[DFT-HSE06] MgZn2Se2Te (Imm2), (1 0 0) face, 6.2 Å thick: surface energy = 0.34 J/m2
[EAM (force field)] TaWMo3 (Cm), (010) surface, 8.9 Å film: surface energy = 2.26 J/m2
[DFT-r2SCAN] LiO2 (Pa-3), (001) surface, 9.6 Å film: surface energy = -0.17 J/m2
[mBEEF] CoNiCuAl2 (P3m1), (11-20) face, 5.9 Å thick (remark: doubtful: it includes the strain energy of another functional's geometry): surface energy = 1.75 J/m2
[PBEsol+D3(BJ)] NaPSe3 (C2/m), (0 1 0) face, 7.7 Å thick (remark: doubtful: it includes the strain energy of another functional's geometry): surface energy = 0.41 J/m2
[MACE-MPA-0 (machine-learned potential)] Ta2Se3 (P2_1/m), (1 1 0) face, 11.9 Å thick: surface energy = 0.99 J/m2
[SCAN+rVV10] BaSr2Zn (P4mm), (1 1 0) face, 11.4 Å thick (remark: doubtful: it includes the strain energy of another functional's geometry): surface energy = 0.50 J/m2
[DFT-r2SCAN] In2Ga2PSb3 (P3m1), (11-20) surface, 4.3 Å film: surface energy = 0.39 J/m2
[optB88-vdW] YPd2Sb (P6_3/mmc), (11-20) face, 11.3 Å thick (remark: doubtful: it includes the strain energy of another functional's geometry): surface energy = 1.24 J/m2
[PET-OMat-S (machine-learned potential)] ScTaRuFe (F-43m), (1 1 0) face, 4.4 Å thick: surface energy = 1.89 J/m2
[vdW-DF3-opt1] Ti3MoCu2 (P4/mmm), (1 1 0) face, 8.9 Å thick (remark: doubtful: it includes the strain energy of another functional's geometry): surface energy = 2.18 J/m2
[DFT (LDA)] ScTiO (P4/nmm), (1 1 0) face, 4.4 Å thick (remark: doubtful: it includes the strain energy of another functional's geometry): surface energy = 1.66 J/m2